Computed values

compound  space group  theory  average DOS within approximately ±0.2 eV of the Fermi level [states/eV per atom]  average Fermi velocity [10⁵ m/s]
VCo2Zn  P4/mmm  r2SCAN meta-GGA  1.058  1.816